OH-terminated α-cristobalite SiO2(101) with 4.9 single Si-OH groups per nm², band of the torsion of OH bonded to Si (one mode per cell) at the reacting site before the step O-Hf(OMe)3* → O-HfH(OMe)2* + H2C=O (earlier: Hf(OMe)4 monomer binds at O-H and loses OMe as MeOH), slab model with a cell area of 1.6 nm² by rev-vdW-DF2 (remark: such values missed their lab check in r2SCAN+rVV10) -> harmonic vibrational wavenumber ν̃ 761 cm⁻¹
(0001) face of beta-Si3N4 carrying 6.0 NH2 sites and 6.0 NH sites per nm², band of the N-H stretch of hydrogen-bonded NH2 bonded to Si (one mode per cell) at the reacting site after the step N-HfCl2(NH2)* + NH3 → N-HfCl(NH2)2* + HCl (earlier: HfCl4 binds at N-H and loses Cl as HCl, then NH3 replaces the grafted group's Cl with NH2, releasing HCl), slab model with a cell area of 1.5 nm² by rev-vdW-DF2 (remark: such values missed their lab check in r2SCAN+rVV10; the product may have lower forms) -> harmonic vibrational wavenumber ν̃ 3155 cm⁻¹
AlN(10-10) with 1 ML NH2 atop surface Al and 1 ML H atop surface N (one per site), band of the bend of NH bonded to three Al (the 3rd highest in wavenumber of 3 such; 2 modes per cell) at the reacting site after the step N-H* + N-Hf(NH2)3* → (N)2Hf(NH2)2* + NH3 (earlier: HfCl4 binds at N-H and loses Cl as HCl, then NH3 replaces the grafted group's Cl with NH2, releasing HCl (three times)), slab model with a cell area of 0.9 nm² by r²SCAN+rVV10 (remark: the product may have lower forms) -> intensity-weighted band centre (harmonic) 928 cm⁻¹
Ru(0001) (clean), band of the umbrella of CH3 bonded to O (one mode per cell) at the reacting site before the step OMe* → O* + CH3* (earlier: OMe is adsorbed alone), slab model with a cell area of 1.0 nm² by PBEsol (remark: such values missed their lab check in r2SCAN+rVV10) -> harmonic vibrational wavenumber ν̃ 1376 cm⁻¹
Ir(111) with 0.25 ML of O in fcc hollows, (2×2), band of the bend of CH bonded to two C, Ir and Pt (mixed with the rock of CH2 bonded to C and Ir; the 4th highest in wavenumber of 4 such; 2 modes per cell) at the reacting site after the step Pt(MeCp)Me3 → C9H15Pt* + H* (Pt(MeCp)Me3 dissociates at a C-H bond of the ring's methyl), slab model with a cell area of 1.0 nm² by PBEsol (remark: such values missed their lab check in r2SCAN+rVV10; the product may have lower forms) -> intensity-weighted band centre (harmonic) 735 cm⁻¹
rutile germanium oxide (P42/mnm), complex of the oxygen vacancy and a silicon-for-germanium substitution, charge 0, C2v symmetry, local vibrational mode: the highest of 2, mainly a stretch of O-Si by HSE06 at r²SCAN's lattice (remark: its lab check passed, but had no case like this) -> ω_harm 930 cm⁻¹
Cl/Ge(001)-(2×1) (fully covered apart from the reacting sites), band of the Ge-H stretch of GeH bonded to three Ge (one mode per cell) at the reacting site after the step SiH4(g) → SiH3* + H* (at the two atoms of one dimer (bare Ge and bare Ge)), slab model with a cell area of 2.6 nm² by r²SCAN+rVV10 (remark: the product may have lower forms) -> harmonic vibrational wavenumber ν̃ 2097 cm⁻¹, anharmonic wavenumber ν̃_anh (Morse approximation) 2016 cm⁻¹, harmonic wavenumber with deuterium substituted for hydrogen 1493 cm⁻¹
theta-aluminium oxide, nitrogen-for-oxygen substitution, charge +2, at a 3-fold site of O, C1 symmetry, local vibrational mode: the only one, mainly a stretch of O-N by RPBE at r²SCAN's lattice (remark: its lab check passed, but had no case like this) -> ω_harm 1009 cm⁻¹
amorphous InGaZnO4 surface model (OH coverage = 6.9 nm⁻²), band of the Si-O stretch of O bonded to Ga and Si (mixed with the Ga-O stretch of O bonded to Ga and Si; one mode per cell) at the reacting site before the step O-SiH2(NHtBu)* + H2O → O-SiH2(OH)* + tBuNH2 (earlier: SiH2(NHtBu)2 binds at O-H and loses NHtBu as tBuNH2), slab model with a cell area of 1.2 nm² by rev-vdW-DF2 (remark: such values missed their lab check in r2SCAN+rVV10; one small patch, and a learned potential made the glass) -> harmonic vibrational wavenumber ν̃ 939 cm⁻¹
zinc-blende CdTe (F-43m), interstitial H next to interstitial H, charge 0, D2d symmetry, local vibrational mode: the 3rd highest of 5, mainly a rattling of the whole H2 molecule by RPBE at r²SCAN's lattice -> harmonic frequency calculated in the 64-atom host supercell with one k-point 424 cm⁻¹
zinc-blende Si0.5Ge0.5, complex of a phosphorus-for-germanium substitution and a gallium-for-silicon substitution, an ordered alloy, charge 0, C3v symmetry, local vibrational mode: the highest of 4, 2-fold degenerate by HSE06 at r²SCAN's lattice -> harmonic frequency calculated in the 64-atom host supercell with one k-point 442 cm⁻¹
4H-SiC(0001) surface with each topmost Si atom terminated by one OH group, band of the bend of OH bonded to Si (5 modes per cell) at the reacting site after the step O-H* + MoO2Cl2 → O-MoO2Cl* + HCl, slab model with a cell area of 1.0 nm² by PBEsol (remark: an idealized termination; the product may have lower forms) -> intensity-weighted band centre (harmonic) 973 cm⁻¹
CuAu-I ordered In0.5Ga0.5As, complex of the indium vacancy and a silicon-for-indium substitution, In and Ga in alternate (001) planes (the real alloy is mostly random), charge -1, Cs symmetry, local vibrational mode: the 3rd highest of 3 by PBEsol at r²SCAN's lattice -> harmonic frequency calculated in the 64-atom host supercell with one k-point 339 cm⁻¹
bare Mo(110), gain peak (mostly the antisymmetric deformation of CH3 bonded to C) in the infrared difference spectrum (after less before, reacting groups only, field normal to the surface, 20 cm-1 line width) of the step Ru(dmbd)(CO)3 → Ru(dmbd)(CO)2* + CO* (dmbd = 2,3-dimethylbutadiene), 1.1 nm² cell by r²SCAN+rVV10 (remark: such values missed their lab check in r2SCAN+rVV10; the product may have lower forms) -> harmonic vibrational wavenumber ν̃ 1480 cm⁻¹
zincite (zinc(II) oxide), complex of an aluminum-for-zinc substitution and a silver-for-zinc substitution, charge 0, C1 symmetry, local vibrational mode: the highest of 8, mainly a stretch of O-Al by HSE06 at r²SCAN's lattice (remark: its lab check passed, but had no case like this) -> ω_harm 775 cm⁻¹
H-terminated Si(110) (apart from the reaction site), band of the bend of GeH bonded to three Si (2 modes per cell) at the reacting site before the step Cl* + H* → HCl(g) (at two top atoms that face each other across a trough (Ge-Cl and Ge-H)), slab model with a cell area of 1.3 nm² by r²SCAN+rVV10 -> intensity-weighted band centre (harmonic) 582 cm⁻¹, harmonic wavenumber with deuterium substituted for hydrogen 415 cm⁻¹